First-principles data

r²SCAN+rVV10 run on Ba3AuI2 [C2/m] finished: barium 5p occupation number per atom = 6.0, mean energy of the filled barium 5p states measured from the Fermi level = -14.72 eV, gold 5d occupation number per atom = 9.8, mean energy of the filled gold 5d states measured from the Fermi level = -4.70 eV, iodine 5p occupation number per atom = 5.7, mean energy of the filled iodine 5p states measured from the Fermi level = -5.23 eV
r2SCAN meta-GGA run on NaBi3O4Br2 [Amm2] finished: bromine 4p occupation number per atom = 5.6, bromine 4p band centre (filled states only, valence band top at zero) = -1.35 eV
r²SCAN+rVV10 run on GaSe2 [P-1] finished: gallium 4s occupation number per atom = 1.0, gallium 4s band centre (filled states only, valence band top at zero) = -7.63 eV, gallium 4p occupation number per atom = 1.7, selenium 4p occupation number per atom = 4.3, selenium 4p band centre (filled states only, valence band top at zero) = -3.19 eV
r2SCAN meta-GGA run on ScCuIn5 [P4/mmm] finished: indium 5p occupation number per atom = 2.1, mean energy of the filled indium 5p states measured from the Fermi level = -3.65 eV
r²SCAN+rVV10 run on C16H16O4S [P-1] finished: sulfur 3p occupation number per atom = 4.1, sulfur 3p band centre (filled states only, valence band top at zero) = -3.02 eV
r²SCAN+U+rVV10 run on K2CuBr2Cl2 [Fmmm] finished: chlorine 3p occupation number per atom = 5.6, chlorine 3p band centre (filled states only, valence band top at zero) = -2.27 eV
r²SCAN+rVV10 run on RbTl2UBr8 [P2/m] finished: uranium 5f occupation number per atom = 2.8, uranium 5f band centre (filled states only, valence band top at zero) = -1.48 eV, bromine 4p occupation number per atom = 5.3, bromine 4p band centre (filled states only, valence band top at zero) = -2.10 eV
r2SCAN meta-GGA run on La2GaAl2 [C2/m] finished: gallium 4p occupation number per atom = 2.3, mean energy of the filled gallium 4p states measured from the Fermi level = -2.07 eV, aluminum 3p occupation number per atom = 2.1, mean energy of the filled aluminum 3p states measured from the Fermi level = -1.85 eV
r²SCAN+rVV10 run on Ce3Al2I2 [C2/m] finished: iodine 5p occupation number per atom = 5.2, mean energy of the filled iodine 5p states measured from the Fermi level = -4.79 eV
r2SCAN meta-GGA run on ordered RuGa0.5Al0.5 [P4/mmm] finished: ruthenium 4d occupation number per atom = 7.5, mean energy of the filled ruthenium 4d states measured from the Fermi level = -2.10 eV, gallium 4s occupation number per atom = 0.9, mean energy of the filled gallium 4s states measured from the Fermi level = -7.47 eV, gallium 4p occupation number per atom = 2.0, mean energy of the filled gallium 4p states measured from the Fermi level = -3.92 eV
r2SCAN meta-GGA run on Pb2CmSbO6 [C2/c] finished: Cm 5f orbital occupancy per atom = 7.1, mean energy of filled Cm 5f states referenced to the top of the valence band = -0.87 eV, antimony 5s occupation number per atom = 0.7, antimony 5s band centre (filled states only, valence band top at zero) = -8.19 eV, antimony 5p occupation number per atom = 1.1, antimony 5p band centre (filled states only, valence band top at zero) = -4.92 eV
r²SCAN+U run on Ca2MnSbO6 [P21/m] finished: manganese 3d occupation number per atom = 4.9, manganese 3d band centre (filled states only, valence band top at zero) = -3.46 eV, antimony 5s occupation number per atom = 0.6, antimony 5s band centre (filled states only, valence band top at zero) = -8.74 eV, antimony 5p occupation number per atom = 1.1, antimony 5p band centre (filled states only, valence band top at zero) = -5.43 eV
r2SCAN meta-GGA run on LaSiO3F [P-62c] finished: oxygen 2p occupation number per atom = 5.0, oxygen 2p band centre (filled states only, valence band top at zero) = -2.36 eV, fluorine 2p occupation number per atom = 5.5, fluorine 2p band centre (filled states only, valence band top at zero) = -3.26 eV
r2SCAN meta-GGA run on Ni20Zn3P6 [Fm-3m] finished: nickel 3d occupation number per atom = 8.9, mean energy of the filled nickel 3d states measured from the Fermi level = -2.24 eV, zinc 3d occupation number per atom = 10, mean energy of the filled zinc 3d states measured from the Fermi level = -7.30 eV, phosphorus 3p occupation number per atom = 3.8, mean energy of the filled phosphorus 3p states measured from the Fermi level = -6.26 eV
r2SCAN meta-GGA run on Nb2Pd [Fmmm] finished: niobium 4d occupation number per atom = 4.2, mean energy of the filled niobium 4d states measured from the Fermi level = -1.95 eV, palladium 4d occupation number per atom = 9.2, mean energy of the filled palladium 4d states measured from the Fermi level = -3.45 eV
r2SCAN meta-GGA run on La5Cu4Zn [P4/mmm] finished: lanthanum 5d occupation number per atom = 2.4, mean energy of the filled lanthanum 5d states measured from the Fermi level = -1.82 eV, lanthanum 4f occupation number per atom = 0.2, mean energy of the filled lanthanum 4f states measured from the Fermi level = -1.32 eV, copper 3d occupation number per atom = 9.7, mean energy of the filled copper 3d states measured from the Fermi level = -3.02 eV
r2SCAN meta-GGA run on Zr4Ga3Al [Pmm2] finished: aluminum 3p occupation number per atom = 2.3, mean energy of the filled aluminum 3p states measured from the Fermi level = -2.22 eV
r²SCAN+rVV10 run on Rb2LiDyBr6 [Fm-3m] finished: rubidium 4p occupation number per atom = 6.0, rubidium 4p band centre (filled states only, valence band top at zero) = -9.43 eV, dysprosium 5d occupation number per atom = 1.8, bromine 4p occupation number per atom = 5.6, bromine 4p band centre (filled states only, valence band top at zero) = -1.31 eV
r²SCAN+rVV10 run on C20H24CuN18O8 [P-1] finished: nitrogen 2p occupation number per atom = 2.7, nitrogen 2p band centre (filled states only, valence band top at zero) = -5.12 eV, hydrogen 1s occupation number per atom = 0.6, hydrogen 1s band centre (filled states only, valence band top at zero) = -6.17 eV
r2SCAN meta-GGA run on Ni5Al [Cmmm] finished: nickel 3d occupation number per atom = 8.8, mean energy of the filled nickel 3d states measured from the Fermi level = -2.14 eV, aluminum 3p occupation number per atom = 2.5, mean energy of the filled aluminum 3p states measured from the Fermi level = -4.38 eV
r²SCAN+rVV10 run on Sr2InSbSe5 [Cmc2_1] finished: selenium 4p occupation number per atom = 4.9, selenium 4p band centre (filled states only, valence band top at zero) = -2.41 eV
r²SCAN+U run on CoGaAlO4 [P4122] finished: aluminum 3p occupation number per atom = 0.6, aluminum 3p band centre (filled states only, valence band top at zero) = -4.45 eV, oxygen 2p occupation number per atom = 5.1, oxygen 2p band centre (filled states only, valence band top at zero) = -3.47 eV
r2SCAN meta-GGA run on Dy2S3 [Pnma] finished: dysprosium 5d occupation number per atom = 1.8, sulfur 3p occupation number per atom = 4.7, sulfur 3p band centre (filled states only, valence band top at zero) = -2.31 eV
r2SCAN meta-GGA run on Ca5Ge4 [C2/m] finished: germanium 4s occupation number per atom = 1.6, mean energy of the filled germanium 4s states measured from the Fermi level = -8.46 eV, germanium 4p occupation number per atom = 3.8, mean energy of the filled germanium 4p states measured from the Fermi level = -2.32 eV
r²SCAN+rVV10 run on KBaAsS4 [P21/m] finished: potassium 3p occupation number per atom = 6.0, potassium 3p band centre (filled states only, valence band top at zero) = -12.88 eV, barium 5p occupation number per atom = 6.0, barium 5p band centre (filled states only, valence band top at zero) = -11.76 eV, arsenic 4s occupation number per atom = 1.4, arsenic 4s band centre (filled states only, valence band top at zero) = -12.83 eV
r²SCAN+rVV10 run on C8H14F2O5 [P-1] finished: fluorine 2p occupation number per atom = 5.3, fluorine 2p band centre (filled states only, valence band top at zero) = -5.09 eV
r²SCAN+rVV10 run on Bi3O2S3 [I4/mmm] finished: sulfur 3p occupation number per atom = 4.6, sulfur 3p band centre (filled states only, valence band top at zero) = -2.88 eV
r2SCAN meta-GGA run on Mg3Ir5B2 [P4/mbm] finished: iridium 5d occupation number per atom = 8.2, mean energy of the filled iridium 5d states measured from the Fermi level = -2.85 eV, boron 2p occupation number per atom = 2.6, mean energy of the filled boron 2p states measured from the Fermi level = -5.18 eV
r2SCAN meta-GGA run on NbPd15Sn4 [P4/mmm] finished: tin 5p occupation number per atom = 2.4, mean energy of the filled tin 5p states measured from the Fermi level = -4.52 eV
r2SCAN meta-GGA run on Mg3PdAg2 [P4/mmm] finished: palladium 4d occupation number per atom = 9.7, mean energy of the filled palladium 4d states measured from the Fermi level = -3.13 eV, silver 4d occupation number per atom = 9.9, mean energy of the filled silver 4d states measured from the Fermi level = -5.36 eV
r2SCAN meta-GGA run on ZnMnSe2 [P3m1] finished: zinc 3d occupation number per atom = 10, zinc 3d band centre (filled states only, valence band top at zero) = -6.51 eV, manganese 3d occupation number per atom = 5.3, manganese 3d band centre (filled states only, valence band top at zero) = -2.51 eV, selenium 4p occupation number per atom = 5.1, selenium 4p band centre (filled states only, valence band top at zero) = -2.55 eV
r²SCAN+rVV10 run on BaSn5Te6 [C2/m] finished: barium 5p occupation number per atom = 6.0, barium 5p band centre (filled states only, valence band top at zero) = -13.74 eV, tin 5s occupation number per atom = 1.9, tin 5s band centre (filled states only, valence band top at zero) = -6.21 eV, tin 5p occupation number per atom = 1.9, tellurium 5s occupation number per atom = 1.8